Computed values

DFT (PBE) gives AlInP2 (P-4m2) an enthalpy of mixing ΔH_mix from the F-43m end members InP and AlP of 15.78 meV per atom.